Formula, Case, Functional, Remark, Result
"hydroxylated wurtzite ZnO(0001), with 5.6 bridging OH per nm²", "Cl atom (bonded to Zn of the surface) of the adsorbed product of the step O-SnCl3* + H2O → O-SnCl2(OH)* + HCl (earlier: SnCl4 binds at O-H and loses Cl as HCl), coverage 0.92 per nm²", PBEsol ΔSCF on r2SCAN+rVV10 geometries, not checked against measurements; the slab has an unscreened polarization field; the product may have lower forms, ΔBE(Cl 2p3/2) vs. Cl bonded to Sn in SnCl4(g) -4.77 eV
bare monoclinic HfO2(001), "Cl atom (bonded to Si, and to 2 Hf of the surface; one of 2 alike) of intact adsorbed Si2Cl6, coverage 0.95 per nm²", PBEsol ΔSCF on r2SCAN+rVV10 geometries, "not checked against measurements; the surface is metastable, as it has a lower form; at best metastable, as a reacted form is lower", ΔBE(Cl 2p3/2) vs. Cl bonded to Si in Si2Cl6(g) -1.67 eV